First-principles data

We ran r2SCAN on MgCu5 (Cmmm) and found that its lowest optical-branch frequency at the BZ center (negative for an imaginary mode) is 141.4 cm-1.
We ran HSE06+D3 on orthorhombic diantimony triselenide (Pnma) (+1% axial strain in the [001] direction) and found that its lowest optical-branch frequency at the BZ center (negative for an imaginary mode) is 15.47 cm-1.
When MgHg2Pb2S5 (Imm2) is calculated with PBEsol, the lowest optical-branch frequency at the BZ center (negative for an imaginary mode) is -39.84 cm-1.
We ran rigid-ion Morse (force field) on ilmenite-type zinc tin trioxide (+1.2% axial strain in the [0001] direction) and found that its lowest optical-branch frequency at the BZ center (negative for an imaginary mode) is 124.0 cm-1.
When HgZn5S4Te2 (R3) (+1.5% shear strain between [11-20] and [0001]) is calculated with r2SCAN, the lowest optical-branch frequency at the BZ center (negative for an imaginary mode) is 40.29 cm-1.
When Mo2Cr3Fe (R-3m) (at p = 8 GPa) is calculated with PET-OMat-S (machine-learned potential), the lowest optical-branch frequency at the BZ center (negative for an imaginary mode) is 140.8 cm-1.
We ran r²SCAN+D3(BJ) on lithium orthophosphate (P-3m1) and found that its lowest optical-branch frequency at the BZ center (negative for an imaginary mode) is 133.7 cm-1.
We ran HSE06+D3 on HgPtCl6 (C2/m) and found that its lowest optical-branch frequency at the BZ center (negative for an imaginary mode) is 33.16 cm-1.
When NaAuBaSe2 (P2/c) (lattice fixed to that of NaAuPbSe2) is calculated with r2SCAN, the lowest optical-branch frequency at the BZ center (negative for an imaginary mode) is 38.82 cm-1, the average high-frequency dielectric constant is 5.410 and the static refractive index n(0) averaged over directions is 2.326.
We ran r2SCAN on AlBNP (Pmc21) (+1.5% equibiaxial strain in (100)) and found that its lowest optical-branch frequency at the BZ center (negative for an imaginary mode) is 176.0 cm-1, its orientation-averaged phonon thermal conductivity at 300 K is 62.87 W/m-K and its Tr(κL)/3 at 300 K with zero isotopic mass variance is 63.59 W/m-K.
We ran PET-OMat-S (machine-learned potential) on Ta2NbWC3 (R3m) and found that its lowest optical-branch frequency at the BZ center (negative for an imaginary mode) is 50.65 cm-1.
When TaRhPt2 (P4/mmm) is calculated with LDA, the lowest optical-branch frequency at the BZ center (negative for an imaginary mode) is 99.24 cm-1.